We ran GGA-PBEsol on Ti6PtIn (Pm-3) (at 1.5 GPa) and found that its cell volume per atom is 16 Å^3/atom.
We ran HSE on Ta2Nb2CN3 (Cm) and found that its density of electronic states g(E) within roughly 0.2 eV on either side of the Fermi level is 0.254 states/eV per atom.
We ran rev-vdW-DF2 on FeC4O4 (Ibam) (on the lattice of RuC4O4) and found that its theoretical energy band gap is 1.6 eV.
When Sr2Zn3Cd5 intermetallic (P-4m2) is calculated with PET-MAD-S 1.6 (machine-learned potential) (remark: without LO-TO splitting), the highest Γ-point phonon frequency is 182 cm⁻¹.